DFT-r2SCAN gives SrCaLaSbO6 in #7 an upper limit of the phonon spectrum of 688 cm^-1, a maximum ωLO(Γ) of 688 cm^-1, a mean vibrational frequency of 316 cm^-1, an equivalent Debye temperature for the first phonon frequency moment of 605 K, a width of the widest forbidden frequency range between phonon bands of 29 cm^-1 and a zero-point energy correction of 58.7 meV atom⁻¹.
DFT-r2SCAN gives GaO in Imm2 a cell volume per atom of 15 Å^3/atom.
DFT-r2SCAN gives arsenopyrite-type FeAsTe a mean on-site interatomic force constant (IFC) for Fe of 245 N/m, a mean on-site interatomic force constant (IFC) for As of 191 N/m and a mean on-site interatomic force constant (IFC) for Te of 180 N/m.
DFT-r2SCAN gives Sr3Mo2N6 in #44 a strontium phonon band centre of 135 cm^-1, a molybdenum phonon band centre of 268 cm^-1 and a nitrogen phonon band centre of 471 cm^-1.
DFT-r2SCAN gives Ga2SbP in #122 a largest linear electro-optic coefficient of 2.53 pm/V, a largest product of the cubed refractive index and the Pockels coefficient of 108 pm/V and a highest n³r normalized by the relative permittivity in the field direction of 7.71 pm/V.
r2SCAN+SOC gives holes in Ca2HfZrN4 in P2/m (remark: The undoped crystal's own electrons and holes change the coefficient by 10 μV/K or more up to 10¹⁸ per cm³ at 900 K, and the second set's often at heavier doping and lower temperature too. Those values hang on the gap, and on giving electrons and holes the same relaxation time. r2SCAN usually makes a gap too narrow. HSE06 gives these bands a gap of 1.37 eV) a Seebeck coefficient α for a doping density of 1e+18/cm³ at 300 K of 444 μV K⁻¹, a Seebeck coefficient α for a doping density of 1e+19/cm³ at 300 K of 258 μV K⁻¹, a Seebeck coefficient α for a doping density of 1e+20/cm³ at 300 K of 113 μV K⁻¹ and a Seebeck coefficient α for a doping density of 1e+21/cm³ at 300 K of 38 μV K⁻¹.
DFT-r2SCAN gives NdOCl in #129 a frequency of the strongest IR mode of 349 cm^-1, an integrated intensity of the strongest infrared absorption band of 1164 km/mol, a sum of IR intensities of 1751 km/mol and a highest longitudinal-optic (LO) polar mode frequency of 552 cm^-1.
r2SCAN+SOC predicts that n-type carriers in weberite-type La3TaO7 in #63 has a Seebeck coefficient α for a doping density of 1e+18/cm³ at 900 K of -756 μV K⁻¹, a Seebeck coefficient α for a doping density of 1e+19/cm³ at 900 K of -557 μV K⁻¹, a Seebeck coefficient α for a doping density of 1e+20/cm³ at 900 K of -358 μV K⁻¹ and a Seebeck coefficient α for a doping density of 1e+21/cm³ at 900 K of -157 μV K⁻¹.
DFT-r2SCAN gives BaCaMg2Si2 in #164 (at T = 300 K) (remark: metallic, and in good metals electrons carry most of the heat; the lattice part leaves out scattering by electrons, so may be too high) a lattice thermal conductivity of 1.8 W/m-K, a κL (isotopically pure) of 1.8 W/m-K, a lattice contribution to the thermal conductivity with 100 nm grains of 1.4 W/m-K, a lattice thermal diffusivity (D_lat) of 1.2 mm²/s, a constant-volume volumetric heat capacity ρc_v of 1.47 MJ/(m³ K) and a mode-heat-capacity-weighted average anharmonic linewidth as a percentage of frequency of 5.0.
r2SCAN+SOC predicts that n-type carriers in Sb2Se3 in #12 (remark: The undoped crystal's own electrons and holes change the coefficient by 10 μV/K or more up to 10¹⁸ per cm³ at 600 K and up to 10¹⁹ at 900 K, and the second set's often at heavier doping and lower temperature too. Those values hang on the gap, and on giving electrons and holes the same relaxation time. r2SCAN usually makes a gap too narrow. HSE06 gives these bands a gap of 0.75 eV) has a Seebeck coefficient α for a doping density of 1e+18/cm³ at 300 K of -398 μV K⁻¹, a Seebeck coefficient α for a doping density of 1e+19/cm³ at 300 K of -226 μV K⁻¹, a Seebeck coefficient α for a doping density of 1e+20/cm³ at 300 K of -119 μV K⁻¹ and a Seebeck coefficient α for a doping density of 1e+21/cm³ at 300 K of -21 μV K⁻¹.
DFT-r2SCAN predicts that SnSi2S6 in #15 has a vibrational Helmholtz energy A_vib at 50 K of 49 meV atom⁻¹, a vibrational Helmholtz energy A_vib at 100 K of 46 meV atom⁻¹, a vibrational Helmholtz energy A_vib at 200 K of 31 meV atom⁻¹, a vibrational Helmholtz energy A_vib at 298 K of 7 meV atom⁻¹, a vibrational Helmholtz energy A_vib at 600 K of -106 meV atom⁻¹ and a vibrational Helmholtz energy A_vib at 1000 K of -312 meV atom⁻¹.
DFT-r2SCAN predicts that InAlP2 in #122 has an average total dielectric constant (electronic + ionic) of 11.0, an average polar phonon energy of 46 meV and a mean phonon frequency of 32 meV.
r2SCAN+U gives Fe3TeO8 in P2 (at 600 K) a 50% thermal conductivity accumulation frequency of 83 cm^-1 and a 90% thermal conductivity accumulation frequency of 227 cm^-1.
r2SCAN+rVV10 predicts that GeAsP in #4 (at T = 300 K) has a lattice thermal conductivity along the a axis within a single 100 nm grain of 7.3 W/m-K, a κL along b in a single 100 nm grain of 8.3 W/m-K and an intragranular κ_lat along the c axis (grain size 100 nm) of 1.4 W/m-K.
r2SCAN+rVV10 gives Rb2AgBr3 in #62 a √⟨u_a²⟩ of Rb at 298 K of 0.171 angstrom, an rms vibrational amplitude of Rb in the b direction at 298 K of 0.162 angstrom, an rms displacement of Rb along c at 298 K of 0.170 angstrom, a √⟨u_a²⟩ of Ag at 298 K of 0.187 angstrom, an rms vibrational amplitude of Ag in the b direction at 298 K of 0.186 angstrom and an rms displacement of Ag along c at 298 K of 0.192 angstrom.
DFT-r2SCAN gives Fe3Al2Si3 in #2 a √⟨u_a²⟩ of Si at 298 K of 0.062 angstrom, an rms vibrational amplitude of Si in the b direction at 298 K of 0.065 angstrom and an rms displacement of Si along c at 298 K of 0.063 angstrom.
DFT-r2SCAN gives Ag2SiTe3 in #36 a powder SHG coefficient of 123 pm/V, a d_max for E(2ω) ∥ E(ω) of 248 pm/V and a Miller coefficient of 0.160 pm/V.
DFT-r2SCAN gives BeGaAlSe4 in #82 a mean on-site interatomic force constant (IFC) for Be of 111 N/m, a mean on-site interatomic force constant (IFC) for Ga of 159 N/m, a mean on-site interatomic force constant (IFC) for Al of 173 N/m and a mean on-site interatomic force constant (IFC) for Se of 142 N/m.
DFT-r2SCAN gives CeHf7O16 in #1 a largest linear electro-optic coefficient of 6.67 pm/V, a largest product of the cubed refractive index and the Pockels coefficient of 73.3 pm/V and a highest n³r normalized by the relative permittivity in the field direction of 2.82 pm/V.
DFT-r2SCAN predicts that Ti2ZnC MAX phase has an rms displacement of Ti along c at 298 K of 0.067 angstrom, a u_rms,⊥c(Ti, 298 K) of 0.060 angstrom, an rms displacement of Zn along c at 298 K of 0.077 angstrom, a u_rms,⊥c(Zn, 298 K) of 0.157 angstrom, an rms displacement of C along c at 298 K of 0.077 angstrom and a u_rms,⊥c(C, 298 K) of 0.062 angstrom.
r2SCAN+U predicts that Cs4Mn2PdF12 in #141 has a cesium phonon band centre of 65 cm^-1, a manganese phonon band centre of 290 cm^-1, a palladium phonon band centre of 179 cm^-1 and a fluorine phonon band centre of 265 cm^-1.
r2SCAN+U predicts that Li5CrCl8 in #65 has a ΔHf of -1.9 eV atom⁻¹.
DFT-HSE06 gives AgRuF7 in #14 an electronic contribution to the dielectric constant of 3.24, a refractive index of 1.80, a n_max − n_min of 0.306, a reflectance R (hν < Eg) of 0.081 and an optical polarizability of 12.5 Å³ per formula unit.
r2SCAN+U predicts that Cs4Co3F10 in #2 (at T = 300 K) has a frequency at 50% cumulative lattice thermal conductivity for 100 nm grains of 32 cm^-1 and a frequency at 90% cumulative lattice thermal conductivity for 100 nm grains of 180 cm^-1.